DFT results

hcp tin by GGA-PBE → ρλ along the c-axis 6.696 10⁻¹⁶ Ω m², energy relative to the β-Sn phase 24.03 meV/atom
Sn4S5Se3 (Pm), Pm configuration, 50% heteroatomic pairs by PBE+D3(BJ) → heat of formation -0.5 eV atom⁻¹
Ba2Pd4PAs3 (P4mm), +2% biaxial strain in the (110) plane, other dimensions held by GGA-PBE → average in-plane stress (tensile positive) 2.249 GPa
Nb5TaAsP5 (Cm), under +1.5% shear between [001] and [010] by GGA-PBE → electronic density of states near the Fermi level (within about 0.4 eV) 0.261 states/eV per atom
NiCo8Fe2Mn (Cmm2) by GGA-PBE → magnetization M 1.8 μ_B/atom
HfPtSe4 (P2/m), +0.5% uniaxial strain along [001] by MACE-MPA-0+D3(BJ) (machine-learned potential) → energy relative to the unstrained structure 0.094 meV/atom, longitudinal stress in uniaxial tension (+) or compression (−) 0.263 GPa
Zn5Er (P6/mmm), uniaxially strained by -1.5% along [0001] by GGA-PBE → calculated energy band gap 0.0 eV
titanium disulfide (P-3m1) by PW91 → electronic density of states near the Fermi level (within about 0.2 eV) 0.177 states/eV per atom, average v_F 3.337 10⁵ m/s
Ge3SiO8 (R-3) by PBE+D3 → calculated minimum direct energy gap 1.476 eV
Al10TiTa (P312) by GGA-PBEsol → mean atomic volume 16 Å^3/atom
MoReSe4 (P-6m2) by PBE+D3(BJ) → cell length a 3.264 Å, lattice parameter c 12.63 Å, mass per unit volume 8.521 g/cc, mean NN distance 2.527 Å
Al2PAs (R3m) by LDA → mean atomic volume 21 Å^3/atom